{"formula": "Ru2CaSrO6", "sg": "I-42m, #121", "case": "-2% strain applied along the [100] axis", "xc": "SevenNet-0 (machine-learned potential)", "energy relative to the unstrained cell [meV/atom]": 1.685, "uniaxial stress, positive in tension [GPa]": -2.208}